With DFT (r2SCAN), we obtain for KSb(BO3)2 [R-3] an area-weighted mean surface energy from the Wulff construction of 0.64 J/m^2, a Wulff area fraction of the main facet family of 57 %, a Wulff shape flatness of 1.78, an elongation ratio of the Wulff shape of 1, a particle sphericity from the Wulff construction of 0.82 and a formation energy E_f of 5 nm NPs of -2.138 eV per atom.

Calculations on LiCaH3 [I4/mcm] with DFT (r2SCAN) yield a calculated density of 1.72 g cm⁻³, a formation energy ΔEcp relative to the most competing phases of 26 meV per atom and a cohesion energy of 2.70 eV per atom.